DFT results

According to PET-MAD-S 1.6 (machine-learned potential), Nb3Rb2KO9 (P3m1) has an isotropic shear modulus μ (Hill approximation) of 31.33 GPa, a Young's modulus (Voigt–Reuss–Hill average) of 84.71 GPa, an ω_max(Γ) of the simulation cell of 819.7 1/cm, an E_mix (ref. KNbO3 and RbNbO3, both R3m) of 1.966 meV per atom, a Poisson's ratio (Voigt–Reuss–Hill average) of 0.352 and a longitudinal wave velocity of the polycrystalline aggregate of 5.151 km s⁻¹.
At the PET-OMat-S (machine-learned potential) level, ordered Sn0.5Ge0.5Te2 (P-42c) shows an isotropic shear modulus μ (Hill approximation) of 10.49 GPa, a Young's modulus (Voigt–Reuss–Hill average) of 25.54 GPa, a c11 of 24.50 GPa, a c12 of 3.74 GPa, a c13 of 13.91 GPa and a c33 of 31.55 GPa.
At the PET-MAD-S 1.6 (machine-learned potential) level, CdCu2GeS2Te2 (Fmm2) shows an isotropic shear modulus μ (Hill approximation) of 21.66 GPa, a Young's modulus (Voigt–Reuss–Hill average) of 57.88 GPa, a Poisson's ratio (Voigt–Reuss–Hill average) of 0.336, a longitudinal wave velocity of the polycrystalline aggregate of 4.004 km s⁻¹, a transverse acoustic velocity v_T in polycrystalline form of 1.990 km s⁻¹ and a θ_D from the mean sound velocity of 230.6 K.
At the PET-OMAD-S (machine-learned potential) level, AuNaS2 (C2/m) shows an isotropic shear modulus μ (Hill approximation) of 11.10 GPa, a Young's modulus (Voigt–Reuss–Hill average) of 29.84 GPa, a Poisson's ratio (Voigt–Reuss–Hill average) of 0.344, a longitudinal wave velocity of the polycrystalline aggregate of 2.968 km s⁻¹, a transverse acoustic velocity v_T in polycrystalline form of 1.446 km s⁻¹ and a θ_D from the mean sound velocity of 172.1 K.